Compound; Space group; System; Theory; Result
LiMgO₁₆Sn₂Ta₃W; No. 1; -; DFT-r2SCAN; "elastic shear modulus 80 GPa; Young modulus 203 GPa"
GeHf₂O₈Si; No. 12; Ag interstitial; r2SCAN, against HSE06's band edges; "donor ionization energy ΔED from the conduction band edge 2.52 eV; depth of the deepest CTL from the closest band edge 2.52 eV; acceptor ionization energy 4.22 eV"
AsO₅Ta; No. 40; -; DD-r2SCANH with spin-orbit coupling; DD-r²SCANH direct–fundamental gap difference Eg,dir − Eg 0.02 eV
Ni₂PdPt₂; No. 166; (0001)-oriented surface; DFT-r2SCAN; surface energy 1.11 J/m²